{"formula": "BaRu2O6", "sg": "No. 162", "xc": "PBEsol", "formation energy [eV atom⁻¹]": -1.52}
{"formula": "Al5PBi2Sb2", "sg": "No. 160", "case": "+1.6% biaxial strain in the (0001) plane", "xc": "HSE06", "calculated band gap Eg [eV]": 0.36}
{"formula": "BaYAgSTe2", "sg": "No. 63", "xc": "PET-OMAD-S (machine-learned potential)", "Debye temperature from elastic constants [K]": 226.8}
{"formula": "InSnSb", "sg": "P63mc", "case": "+1.2% uniaxial strain along [0001]", "xc": "LDA", "mean density of states in a window of roughly ±0.2 eV centred on EF [states/eV per atom]": 0.429}